DFT results

Calculations on CsNa3TiS4 (space group P-43m, #215) with r²SCANh yield a calculated least direct gap of 3.93 eV, a density of 2.07 g/cm³ and an energy above competing phases of 19 meV/atom.

With HSE06, we obtain for KBi(SeO4)2 (space group R-3, #148) a calculated least direct gap of 4.88 eV.